DFT results

| crystal | space group | functional | incompressibility [GPa] |
|---|---|---|---|
| Cs3RbBr3I | #38 | DFT (PBEsol) | 12 |